Simulation summary

Within mTASK, SrCuO2 (space group Cmcm) (at 5 GPa) is found to have a density of states within about 0.2 eV of the Fermi level of 0.154 states/eV per atom. Within DFT (PBEsol), CuIr (space group P4mm, No. 99) is found to have a density of states within about 0.2 eV of the Fermi level of 0.944 states/eV per atom, a shear modulus (Hill average) of 105.2 GPa, a Young's modulus (Hill average) of 276.4 GPa, an elastic constant C11 of 426.0 GPa, an elastic constant C12 of 175.5 GPa and an elastic constant C13 of 210.6 GPa. NiPdIn₂ (space group P4/mmm, No. 123) (sheared by +4.5% between the [001] and [100] axes) was studied in HSEsol, where its density of states within about 0.2 eV of the Fermi level equals 0.310 states/eV per atom, its mean Fermi velocity equals 9.707 10⁵ m/s, its energy relative to the unstrained cell equals 6.832 meV/atom and its shear stress equals 2.901 GPa. ZrTiC (space group P3m1, No. 156) was studied in DFT (r2SCAN), where its density of states within about 0.2 eV of the Fermi level equals 0.635 states/eV per atom, its mean Fermi velocity equals 2.932 10⁵ m/s, its Drude plasma energy (mean over directions) equals 3.311 eV, its Drude plasma energy (in the basal plane) equals 3.713 eV, its Drude plasma energy (along c) equals 2.303 eV and its resistivity times mean free path, ρλ (mean over directions) equals 17.09 10⁻¹⁶ Ω m².